First-principles data

Ni9InSb2 (P4/mmm) by r2SCAN -> CIELAB lightness L* 83, a* coordinate in CIELAB color space 0.00, CIE b* 13, colour coordinate C* (CIELAB) 13
CsRbNaF3 (P21/m) by r2SCAN shifted to the HSE06 gap -> photon energy hν at the 1 per micron onset of direct absorption 7.71 eV, calculated optical absorption onset relative to E_g 0.15 eV, photon energy hν at the 10 per micron onset of direct absorption 8.70 eV, absorption coefficient at 589 nm from direct transitions 0.00 per μm, ideal solar cell efficiency for a 0.5 μm thick absorber with direct absorption only 0.0 %
tetragonal Nb5Cu4Si4 (I4/m) by r2SCAN -> N_4d(E_F) of Nb in states/(eV·Nb atom) 0.52, N_3d(E_F) of Cu in states/(eV·Cu atom) 0.078, N_3p(E_F) of Si in states/(eV·Si atom) 0.099
orthorhombic RbLuHgTe3 (Cmcm) by r2SCAN+rVV10 -> cell volume per atom 34.1 Å³ per atom
trigonal CaIr2P2 (P3221) by GW (G0W0@r2SCAN) -> calculated smallest valence-to-conduction band separation at the same k-point 0.57 eV, quasiparticle weight at the valence band maximum 0.76, Z_CBM 0.75
Y2InSi2 (P4/mbm) by r2SCAN -> average net Bader charge per Y atom 1.56 e, average net Bader charge per In atom -0.40 e, average net Bader charge per Si atom -1.36 e
tetragonal TiRh4Zn3 (I4/mmm) by r2SCAN -> cell volume per atom 13.5 Å³ per atom
antiperovskite Ni3CdN by r2SCAN -> shear modulus 73.9 GPa, modulus of elasticity in tension 198 GPa, Poisson's ratio 0.34, ρ 9.04 g/cm³, bulk modulus B 203 GPa, A_U 0.11
FrZnCmSe3 (Cmcm) by HSE06 -> calculated smallest valence-to-conduction band separation at the same k-point 2.95 eV, calculated SOC-corrected band gap 2.75 eV
orthorhombic ZnSeO3 (Pbca) by r2SCAN -> average net Bader charge per Zn atom 1.40 e, average net Bader charge per Se atom 2.10 e, average net Bader charge per O atom -1.17 e
orthorhombic MnIn2SbO8 (Cmmm) by r2SCAN+U -> logarithmic volume derivative of the magnetic moment 1.10, bulk modulus B 177 GPa
tetragonal Ca4Sb2S (I-42d) by r2SCAN+rVV10 -> m_h (∥ ab) 0.46 mₑ, hole mass parallel to the c-axis 0.70 mₑ